## CH3NCH2 adsorbed on Al/Ir-terminated IrAl(110)
detailed balance with unit sticking on r2SCAN+rVV10//rev-vdW-DF2 results
remark: the same calculation in rev-vdW-DF2 missed its lab check on binding energies
log10 of the desorption rate constant in s⁻¹ at 200 °C: -0.7
log10 of the desorption rate constant in s⁻¹ at 300 °C: 2.5
log10 of the desorption rate constant in s⁻¹ at 400 °C: 4.8

## Co1 Si2 [Fm-3m, cubic], freestanding 1.23 nm thick membrane with (111) surface orientation, made, 12 atomic layers, both faces Si-terminated and cut 0.77 Å above the next Co layer, with 8.2 Cl atoms/nm² adsorbed in an ordered layer on the top face, 300 K, current along [1-21]
r²SCAN results
remark: not checked against measurements
width-normalized ballistic conductance at ΔEF = -0.2 eV: 12.5 G₀/nm
width-normalized ballistic conductance at ΔEF = -0.1 eV: 12.1 G₀/nm
width-normalized ballistic conductance at ΔEF = +0.1 eV: 9.72 G₀/nm
width-normalized ballistic conductance at ΔEF = +0.2 eV: 8.63 G₀/nm

## Ti-doped orthorhombic Pbcn HfO2 with 25% of cation sites doped, stress-free, one quasi-random Hf24Ti8O64 cell
LDA results
remark: not checked against measurements
theoretical band gap (counting any defect levels): 3.27 eV

## amorphous Ga2O3, O atom (neighbours Ga at 1.83 Å (which has 4 O), Ga at 1.87 Å (5 O), Ga at 2.21 Å (5 O); 2.31 Å from the defect) at interstitial H (charge 0; as unbonded H; nearest metals Ga at 2.4 Å, Ga at 2.4 Å, Ga at 2.5 Å, Ga at 2.7 Å and Ga at 3.0 Å)
r²SCAN results
remark: a learned potential made the glass; this form is never the stable one in HSE06
s-projected atomic spin population (PAW sphere): 0.004 electrons
p spin population ρp inside the atom's PAW sphere: 0.057 electrons

## dried a-SiO2 with strained, exposed Si sites and 1.4 free OH/nm², reaction SiCl4 → SiCl3* + Cl*, 1.45 nm² cell, gas at 10 Pa
transition-state theory on ωB97M-V//r2SCAN+rVV10 results
remark: r2SCAN+rVV10 missed its lab check on sticking probabilities; one patch of a glass that a learned potential made; the slab has a lower form; with estimated vibrations
log10 of the rate constant from the adsorbed state in s⁻¹ at 250 °C: 2.2

## 4H-SiC, Ti atom occupying a Si lattice site, in its lowest form at each charge
HSE06 results
remark: a charge isn't stable at this strain; not checked against measurements
change in defect formation energy at -2% biaxial strain in the (001) plane for charge state -1, with the Fermi level at the VBM: 387 meV

## Rh1 Si1 [Pnma, orthorhombic], Si vacancy
RPBE results
remark: the same calculation in r2SCAN missed its lab check on diffusion in compounds
effective defect formation energy in the stoichiometric compound at 300 °C: 1.96 eV

## As2 Ba1 Pt1 [Cmcm, orthorhombic], r2SCAN structure, axes c < a < b
HSE06 results
areal ballistic conductance for transport normal to the (001) plane: 0.394 ×10¹⁵ S/m²
areal ballistic conductance for transport normal to the (100) plane: 0.352 ×10¹⁵ S/m²
areal ballistic conductance for transport normal to the (010) plane: 0.174 ×10¹⁵ S/m²
areal ballistic conductance for transport normal to the (110) plane: 0.345 ×10¹⁵ S/m²
areal ballistic conductance for transport normal to the (101) plane: 0.401 ×10¹⁵ S/m²
areal ballistic conductance for transport normal to the (011) plane: 0.387 ×10¹⁵ S/m²

## a-Si3N4 surface at coverages of 4.3 nm⁻² for NH2 and 4.3 nm⁻² for NH, etch step (*N)3SiF + HF(g) → (*N)2SiF2 + *NH (HF breaking the Si-N back bond, with a neighbouring group of the surface as the proton's relay), at the Si that starts bonded to F at 1.61, N at 1.74, N at 1.74 and N at 1.75 Å, whose 1.74 Å bond breaks, 1.16 nm² cell
r2SCAN+rVV10 results
remark: one patch of a glass that a learned potential made; one site of one small amorphous model; the surface is metastable, as it has a lower form
energy of the highest occupied state of the initial slab, referenced to vacuum: -4.72 eV
energy of the lowest unoccupied state of the initial slab, referenced to vacuum: -0.86 eV

## gas-phase dissociative electron attachment e⁻ + RuCpMe → RuMe + Cp⁻
CCSD(T)//ωB97X-D3(BJ) results
remark: not checked against measurements; some of this molecule's thresholds have a large triples correction
thermochemical threshold at 0 K: 2.43 eV

## gas-phase reaction HCl + SiH(NH2)3 → H2 + SiCl(NH2)3, second reactant: a molecular model of a hydride on nitride; surface modeled: silicon nitride
transition-state theory with Eckart tunneling on ωB97M-V//ωB97X-D3(BJ) results
remark: not checked against measurements
log10 k_HPL at 100 °C (k in cm³/molecule/s): -26.4
log10 k_HPL at 200 °C (k in cm³/molecule/s): -23.7
log10 k_HPL at 300 °C (k in cm³/molecule/s): -21.8
log10 k_HPL at 400 °C (k in cm³/molecule/s): -20.6

## bare Mo(110), reaction ZnEt2 → ZnEt* + Et* (ZnEt2 = diethylzinc) at a full inhibitor layer of (dimethylamino)trimethylsilane (bound by SiMe3(NMe2) → SiC5H14N* + ½ H2; 2.0 per nm²), 1.54 nm² cell, gas at 10 Pa
transition-state theory on optB88-vdW//r2SCAN+rVV10 results
remark: not checked against measurements; a lower path may exist; from a constrained structure, not a true saddle; the inhibitors move aside, over an unknown barrier; the top may be a constrained point on the way into the layer; with estimated vibrations
log10 of the rate constant from the adsorbed state in s⁻¹ at 250 °C: 4.1

## decomposition of adsorbed Al(N(CH3)2)F2 to adsorbed AlF2 and N(CH3)2 on aluminum-terminated RuAl(100)
RPBE//rev-vdW-DF2 results
energy barrier for the surface reaction from the adsorbed initial state: 1.23 eV
ETS − E(gas-phase reactant): -0.71 eV

## isolated neutral B–V atom pair, lowest electronic state found, spin-unrestricted
scalar-relativistic LDA results
remark: unlike r2SCAN's
net number of unpaired electrons at 0.125 Å: 2
net number of unpaired electrons at 0.15 Å: 2
net number of unpaired electrons at 0.2 Å: 2
net number of unpaired electrons at 0.25 Å: 2
net number of unpaired electrons at 0.3 Å: 2
net number of unpaired electrons at 0.35 Å: 2

## one tin atom replacing silicon 4.2 Å into CsCl-type RuSi from the (110) facet terminated by ruthenium and silicon
rev-vdW-DF2 results
vertical position of Sn above the clean surface's outermost atoms: -4.18 Å
off-site displacement of Sn: 0.04 Å
distance between Sn and the closest Ru atom: 2.60 Å
distance between Sn and the closest Si atom: 2.97 Å
Sn Bader charge: 0.76 e
maximum displacement of the host atoms: 0.15 Å

## antipolar orthorhombic (Pbca) ZrO2 with C on 3.12% of the cation sites, stress-free, one quasi-random Zr31CO64 cell
r2SCAN+rVV10 results
ECN(C): 3.0
mean bond distance of C to its bonded neighbours: 1.289 Å
ECN(Zr): 6.7
mean bond distance of Zr to its bonded neighbours: 2.146 Å
ECN(O): 3.3
mean bond distance of O to its bonded neighbours: 2.103 Å

## a shorted capacitor of wurtzite Al0.67Sc0.33N (0001) between Al(111) electrodes, 8 cation planes thick, ordered alloy with zigzag chains of the rarer cation, fcc Al strained to fit the film, abrupt single-domain model, with 1 N added for each outermost cation at its top interface, at the top electrode
PBEsol with a finer k-mesh on r2SCAN+rVV10 geometries results
remark: the same calculation in r2SCAN+rVV10 missed its lab check; an electrode reconstructed; a band edge is near the Fermi level in r2SCAN+rVV10, so carriers may spill into the film; includes any change in the interface's bonding
change in the interfacial barrier EC − EF on ferroelectric switching (P away from minus toward the electrode): 1.32 eV

## amorphous SiN:H network in which H makes up 20% of the atoms (Si44N62H26 cell), reaction Si-H + NH3 → Si-NH2 + H2 of one molecule with one Si-H bond, lowest found in a search over such bonds
r2SCAN on r2SCAN+rVV10 geometries results
remark: barely checked against measurements; the glass is a bond-switching model; probably about 0.2 eV too low, to judge by coupled cluster on molecules
relative TS energy ΔETS (w.r.t. the gas-phase reactant and guest-free glass): 1.07 eV

## gas-phase dissociative ionization e⁻ + Hdmap → (CH3)2NCH2CHCH3 + OH⁺ + 2 e⁻, parent molecule: 1-dimethylamino-2-propanol
B2GP-PLYP-D3(BJ)//ωB97X-D3(BJ) results
remark: this method's mean absolute error is over its lab check's limit
thermochemical threshold at 0 K: 16.96 eV

## isolated neutral F–Cs atom pair, lowest electronic state found, relative to the separate atoms
scalar-relativistic PBE0 results
remark: not checked against measurements
interaction energy at a separation of 1.1 Å: 45.73 eV
interaction energy at a separation of 1.2 Å: 26.94 eV
interaction energy at a separation of 1.3 Å: 15.51 eV
interaction energy at a separation of 1.4 Å: 8.392 eV
interaction energy at a separation of 1.5 Å: 3.786 eV
interaction energy at a separation of 1.6 Å: 0.695 eV

## 2H-MoSe2 [P63/mmc], interstitial Ni, with the pure elements as reservoirs
HSE06 results
remark: a lower state may be missing; a hybrid suits this metal reservoir poorly; not checked against measurements
formation energy with the Fermi level at midgap: 0.88 eV
stable charge state q at midgap EF: 0.00 e
energy of formation for net charge +1 with the electron chemical potential at the VBM: 0.31 eV
energy of formation for net charge 0 with the electron chemical potential at the VBM: 0.88 eV

## clean α-Al2O3(0001) slab, surface Al atom (bonded to 5 O; 1.5 Å below the adsorbate-free surface's top heavy atom) beside reacted SiMe3F (split into C2H6FSi (on Al and O) and CH3 (on Al)), coverage 0.73 per nm²
r2SCAN on r2SCAN+rVV10 geometries results
remark: other products may be lower
Bader atomic charge q(Al) in the electronic ground state: 2.50 e
Bader charge of Al with the core hole (hole charge included): 2.95 e

## wurtzite CoO(0001) with 5.7 bridging OH per nm² (a model of cobalt's native oxide), reaction O-H* + hexyne → O-(hexyne·H)* (hexyne = 3-hexyne), 1.40 nm² cell, gas at 10 Pa
transition-state theory on r2SCAN+rVV10 results
remark: this method missed its lab check on sticking probabilities; a lower path may exist
log10 of the net rate per site in s⁻¹ at 150 °C, ignoring competing reactions: -6.5
log10 of the net rate per site in s⁻¹ at 250 °C, ignoring competing reactions: -5.5
log10 of the net rate per site in s⁻¹ at 350 °C, ignoring competing reactions: -4.9
log10 of the net rate per site in s⁻¹ at 450 °C, ignoring competing reactions: -4.4

## zinc-blende Si0.5Ge0.5, Nb atom occupying a Si lattice site, an ordered alloy, net spin 1 μB at charge 0 and 2 μB at charge -1
DD-r2SCAN results
remark: such values missed their lab check
Franck–Condon energy EFC in final charge state 0, from the ground-state geometry of initial charge state -1: 0.03 eV
Huang–Rhys factor in charge state 0, starting from the geometry of charge state -1: 1.5
energy of the effective phonon mode at charge 0, 1D configuration coordinate for the 0/-1 transition: 20 meV
Franck–Condon energy EFC in final charge state -1, from the ground-state geometry of initial charge state 0: 0.03 eV
Huang–Rhys factor in charge state -1, starting from the geometry of charge state 0: 1.6
energy of the effective phonon mode at charge -1, 1D configuration coordinate for the 0/-1 transition: 20 meV